Simulation summary

HSE06-D3(BJ)//r2SCAN+rVV10 with a ωB97M-V cluster correction run on α-cristobalite SiO2(101) with 4.9 single silanols per nm², reaction Si-O-H* + SiH3(NiPr2) → Si-O-SiH3* + HNiPr2 (next cycle's ligand exchange; following O-H* + SiCl4 → O-SiCl3* + HCl and then O-SiCl3* + H2O → O-SiCl2(OH)* + HCl and then O-SiCl2(OH)* + H2O → O-SiCl(OH)2* + HCl and then O-SiCl(OH)2* + H2O → O-Si(OH)3* + HCl; the grafted Si is bonded to one O of the surface), 1.63 nm² cell (remark: r2SCAN+rVV10 missed its lab check on barriers; a higher saddle may lie on the way; a lower path may exist; the saddle covers only part of the step) finished: activation barrier (from the adsorbed state) = 0.43 eV, transition-state energy (relative to the separated reactants) = -0.46 eV, overall barrier (largest rise from any state to a later one, desorption included) = 0.43 eV